Calculated properties

With MACE-MPA-0 (machine-learned potential), we obtain for tetragonal TiZrHfSiO8 (I-4m2) a mean atomic volume of 11.9 A^3/atom. Calculations on rhombohedral AlGaSc2S6 (R3) with MACE-MPA-0 (machine-learned potential) yield a mean atomic volume of 19.7 A^3/atom. With PET-OMat-S (machine-learned potential), we obtain for TiSiO4 (Cmmm) a mean atomic volume of 9.4 A^3/atom. With MACE-MPA-0 (machine-learned potential), we obtain for monoclinic Ga4Al4SrBa (C2/m) a mean atomic volume of 22.1 A^3/atom.